First-principles data

- Sc₅In₂N₇ [C2/m, #12], C2/m atomic arrangement with 33% mixed pairs: WC (remark: doubtful: it includes the strain energy of another functional's geometry) E_rel (reference: C2/m ordering, 38% unlike pairs) 0.363 meV/atom